First-principles data

Nb$_{2}$P$_{4}$Si$_{4}$TaW (space group I4mm, no. 107)
functional: r²SCAN+SOC
remark: doubtful: it includes the strain energy of another functional's geometry
energy of mixing from TaNbSi2P2 and WNbSi2P2 in the P4mm structure: -7.264 meV/atom